Calculated properties

Calculations on Co2PtPd (#123) with DFT-PBEsol yield an elastic modulus C12 of 193.8 GPa, an elastic modulus C13 of 178.8 GPa, an elastic modulus C33 of 325.8 GPa, an elastic modulus C44 of 146.2 GPa, a maximum spin magnetic moment on a single atom of 1.887 Bohr magnetons and a VRH Poisson's ratio of 0.290.
Calculations on HfMnRu2 (P4/mmm) with DFT-PBEsol yield an elastic modulus C12 of 113.3 GPa, an elastic modulus C13 of 162.0 GPa, an elastic modulus C33 of 332.9 GPa, an elastic modulus C44 of 124.5 GPa, a maximum spin magnetic moment on a single atom of 3.257 Bohr magnetons and a VRH Poisson's ratio of 0.284.